Calculated properties

We ran r2SCAN+rVV10 on Li3Ce3USe8 (space group R-3m) and found that its electrons per atom (filled shells, Se 4p) is 4.7 and its band centre from the valence band top (filled shells, Se 4p) is -2.83 eV.